trigonal SrAg3Bi2 (space group P-3m1, no. 164) by r²SCAN → density 8.74 g/cm³, energy above competing phases 107 meV/atom, cohesive energy 2.75 eV/atom, states at Fermi level 0.51 per eV per atom
orthorhombic Na2NbO2N (space group Cmc21, no. 36) by HSE → calculated band gap 4.21 eV
trigonal KCu2S2 (space group P-3m1, no. 164) by r²SCAN+rVV10 → least plasma energy over polarisations 1.18 eV, share of sunlight that a flat surface absorbs 63 %, plasmonic quality −ε1/ε2 at 633 nm 0.00, reflectance at 633 nm 8 %
monoclinic KSiPTe (space group Cc, no. 9) by r²SCAN+rVV10 → net magnetic moment 0.00 μB/atom
tetragonal KBrCl (space group I4/mmm, no. 139) by r²SCAN+rVV10 → formation energy -1.52 eV/atom
La2O2Se (space group P-3m1) by r²SCAN → electronic permittivity 5.16, lowest optical vibration 102 cm⁻¹, top vibration frequency 524 cm⁻¹
trigonal RbK7ZnSn (space group P3m1, no. 156) by GGA-PBEsol → phonon-limited resistivity at 300 K along the best direction 8.31 μΩ cm, ratio of the highest to the lowest resistivity by direction 11.45, phonon-limited resistivity at 77 K by Ziman's formula 2.75 μΩ cm, rise of the phonon-limited resistivity with temperature at 300 K 0.339 % per K, Drude lifetime of the electrons at 300 K 41.3 fs, plasma energy in PBEsol 3.15 eV
rhombohedral ScIn3Br6 (space group R-3, no. 148), gap: HSE06, wavelength: 589, thickness: 500 by r²SCAN with independent particles and HSE06's gap → electronic permittivity by independent particles 4.77
tetragonal Ra3Au2 (space group P4/mbm, no. 127) by r²SCAN → logarithmic mean energy of the phonons that couple in r2SCAN 4.7 meV, product of λ and the phonons' mean square energy in r2SCAN 6 meV²
hexagonal KZrSe2 (space group P63/mmc, no. 194) by r²SCAN+rVV10 → volume 25.0 Å³/atom
orthorhombic cesium metaarsenite (CsAsO2) (space group Pbcm, no. 57) by r²SCAN → density 4.38 g/cm³, energy above competing phases -6 meV/atom, cohesive energy 3.93 eV/atom
tetragonal zinc selenate (ZnSeO4) (space group I-4, no. 82) by r²SCAN → highest vibration at Γ, without the longitudinal shift 866 cm⁻¹, frequency of the strongest Raman line 866 cm⁻¹, scattering efficiency of the strongest Raman line above 50 cm⁻¹ 251.8 10⁻⁹ per cm and steradian, scattering efficiency of all the Raman lines above 50 cm⁻¹, longitudinal ones aside 438.5 10⁻⁹ per cm and steradian, share of the strongest Raman line in the area of all above 50 cm⁻¹, longitudinal ones aside 57 %
hexagonal AgVS2 (space group P-6m2, no. 187) by r²SCAN → largest atomic moment 0.85 μB, magnetisation 0.00 T, lead of parallel spins over the best other order -26.5 meV per magnetic atom
AuGeAs (space group Cc) by r²SCAN with spin-orbit coupling → spin splitting at the conduction edge in r2SCAN 91 meV, share of the valence edge's spins on one axis in r2SCAN 72 %, spin splitting at the valence edge in r2SCAN 95 meV, Rashba coefficient of the valence edge in r2SCAN 1.71 eV Å, valley splitting of the valence edge in r2SCAN 0.000 meV
tetragonal calcium nitride hydride (Ca2NH) (space group I41/amd, no. 141) by HSE → calculated band gap 2.79 eV
orthorhombic K2ZnO2 (space group Ibam, no. 72), temperature: 300 by Boltzmann equation in PET-MAD (on a structure that the potential relaxed and DFT didn't) → free path beyond which half of the heat is carried at 300 K by the Boltzmann equation in a learned potential 1.8 nm